First-principles data

Formula, Symmetry, Method, Remark, Wavenumber of the lowest-lying optical phonon at the Brillouin zone centre (negative if imaginary) [cm⁻¹]
MgAu8Al2, C2/m, PET-OMAD-S (machine-learned potential), -, 35.83
ZrLaSi, "P4/nmm, tetragonal", PET-MAD-S 1.6 (machine-learned potential), -, 74.87
BiCdSb, "P3m1, trigonal", PET-OMat-S (machine-learned potential), -, 61.12
Sn₂In₂Sr₃, "Immm, orthorhombic", PET-MAD-S 1.6 (machine-learned potential), -, 39.36
Zn₄CdS₅, "Imm2, orthorhombic", PBEsol, -, 52.64
W₂VGe₃Si₃, "I4mm, tetragonal", PBEsol, -, 100.5
CrMn₂GeN, "I4/mcm, tetragonal", r2SCAN, doubtful, 77.41
TiCuAl2, R-3m, PBEsol, -, 55.85
Ti₃VC₃N, "R3m, rhombohedral", PBEsol, -, 165.0
Al₂Co₃Ti₂, "R3m, rhombohedral", EAM (force field), doubtful: it relaxed to a cell whose proportions differ from the given one's by over 8%, 54.47
copper(II) tantalate, "Imm2, orthorhombic", SevenNet-l3i5+D3(BJ) (machine-learned potential), -, 57.75
Al₇Ag₄, "C2/m, monoclinic", EAM (force field), -, 61.30
Nb₂Ta₄C₅, "C2/m, monoclinic", PBEsol, -, 138.4
NiCo₂Rh, "P3m1, trigonal", PBEsol, -, 105.1
Ag₂MgGeO₄, "I-4, tetragonal", MACE-MPA-0 (machine-learned potential), -, 29.38
CoAg2Cu2, I4/mmm, MACE-MPA-0 (machine-learned potential), -, 73.61